Computed values

When orthorhombic CaNi₅Si₂ (space group Immm, No. 71) is calculated with DFT-r2SCAN, the 400–700 nm absorption cross section per volume of a sphere in water in the small-particle limit is 21 μm²/μm³ and the 700–1350 nm absorption cross section per volume of a sphere in water in the small-particle limit is 4.7 μm²/μm³.
We ran r2SCAN+rVV10 on tetragonal Ca₇Bi₃N₂ (space group I4/mmm, No. 139) and found that its 400–700 nm absorption cross section per volume of a sphere in water in the small-particle limit is 3.3 μm²/μm³ and its 700–1350 nm absorption cross section per volume of a sphere in water in the small-particle limit is 10 μm²/μm³.
When tetragonal Ca₂FeO₃Cl (space group P4/nmm, No. 129) is calculated with r2SCAN+U shifted to the HSE06 gap, the threshold energy for direct absorption of 1 per micrometer is 4.01 eV, the computed E_onset − E_g is 0.13 eV, the threshold energy for direct absorption of 10 per micrometer is 4.15 eV, the direct optical absorption coefficient α at λ = 589 nm is 0.00 per μm and the ideal solar cell efficiency for a 0.5 μm thick absorber with direct absorption only is 0.0 %.
We ran DFT-r2SCAN on tetragonal SrRh₂Zn₂B (space group P4/mmm, No. 123) and found that its perceptual lightness L* is 71, its a* (CIELAB colour) is 3, its b* value is -1 and its metric chroma C*_ab is 3.
We ran DFT-r2SCAN on Ag3Au2Zn2 (space group Immm) and found that its average imaginary part of the interband relative permittivity (800–2500 nm) is 36.
We ran DFT-r2SCAN on monoclinic Zn₃Al₄ (space group C2/m, No. 12) and found that its average partial charge on zinc by Bader partitioning is -0.49 e and its average partial charge on aluminum by Bader partitioning is 0.37 e.
Measurements on ZrRu2 (P63/mmc) find a band gap of 0 eV (C14, a metal, no gap). We ran DFT-HSE06 on hexagonal ZrRu₂ (space group P6₃/mmc, No. 194) and found that its computed band gap E_g is 0.00 eV.
When tetragonal MgAg₄Au₄ (space group I4/mmm, No. 139) is calculated with DFT-r2SCAN, the incompressibility is 117 GPa.
When monoclinic La₆Ni₂Rh (space group P2₁/c, No. 14) is calculated with DFT-r2SCAN, the density of states at the Fermi level is 0.90 per eV per atom.
We ran r2SCAN+rVV10 on tetragonal Li₂BeI₄ (space group I4̄2m, No. 121) and found that its ΔE_f is -1.05 eV per atom.
We ran DFT-r2SCAN on Hf3Pd12Ga (space group P4/mmm) and found that its minimum Hf–Pd interatomic distance is 2.76 Å, its minimum Pd–Ga interatomic distance is 2.76 Å and its d_NN(Pd–Pd) is 2.76 Å.
We ran DFT-r2SCAN on NdCoAsO (space group P4/nmm) and found that its atomic volume is 16.6 Å³ per atom.
We ran r2SCAN+rVV10 on tetragonal CsGa₂Bi₂ (space group I4/mmm, No. 139) and found that its Fermi-level density of states g(E_F) in the presence of SOC is 0.17 per eV per atom.
We ran DFT-r2SCAN on Y2Pd2Cu15 (space group R-3m) and found that its optical dielectric constant (real part, 633 nm) is -6.2 and its dielectric loss factor ε″ at 633 nm wavelength is 15.
We ran DFT-r2SCAN on VWMn4 (space group F-43m) and found that its modulus of the V atomic spin moment with SO coupling is 0.87 Bohr magnetons, its modulus of the Mn atomic spin moment with SO coupling is 2.13 Bohr magnetons and its net spin magnetisation including spin-orbit coupling is 1.06 μB per formula unit.
We ran DFT-r2SCAN on Ni8GaAs2 (space group C2/m) and found that its 400–700 nm absorption cross section per volume of a sphere in water in the small-particle limit is 20 μm²/μm³ and its 700–1350 nm absorption cross section per volume of a sphere in water in the small-particle limit is 4.7 μm²/μm³.